Within r²SCAN, Al substituting for Si at the tetragonal WSi2(110)/Ti-terminated TiN(111) coincidence interface (minimum-energy site, areal solute density 1/0.71 nm⁻², commensurate 4:9 surface cells, θ = 0.2°, ε(TiN) = 1.2%, 0.4%) (remark: an idealized interface, with no sites tried inside the TiN) is found to have an atomic volume of the Al solute (Voronoi) of 14.6 Å3.